First-principles data

tetragonal InAl₄N₅ [I4̄, tetragonal]
functional: PBEsol
C33: 266.5 GPa
C44: 152.8 GPa
isotropic Poisson ratio (VRH): 0.267
empirical-model Hv: 15.56 GPa
longitudinal acoustic velocity (polycrystalline average): 8.689 km/s
aggregate shear-wave velocity VS: 4.897 km/s

Si2SSe3 [C2], on the lattice of Ge2SSe3
functional: PBEsol
calculated Eg (direct): 2.396 eV